Computed values

| Formula | Symmetry | Theory | Remark | Energy of mixing ΔE_mix (reference states: K2Ag4S3 and Na2Ag4S3, both in space group C2/m) [meV per atom] |
|---|---|---|---|---|
| KNa3Ag8S6 | Cm | rSCAN | doubtful: it includes the strain energy of another functional's geometry | 4.51 |